{"formula": "MnPt3", "case": "(111) film, about 9 Å thick, with Nb for the outermost Mn", "xc": "GGA-PBE", "remark": "doubtful", "DOS within ~0.2 eV of EF [states/eV per atom]": 0.800}